Calculated properties

According to DFT (PBEsol), a neutral Au vacancy (V_Au) in AuCu3 (No. 47) (32-atom cell, Au-rich) has an energy of formation of 1.36 eV.
At the r2SCAN meta-GGA level, Mg5Y (101) (No. 123) (13.3 Å film) shows an E_surf of 0.94 J m⁻².
At the HSE06 hybrid DFT level, CsMgTe2Tl (010) (No. 12) (7.0 Å film) shows a calculated direct band gap of 2.370 eV.
According to r2SCAN meta-GGA, L12-ordered CoPt3 (111) (11.1 Å film) (remark: doubtful) has an E_surf of 1.74 J m⁻².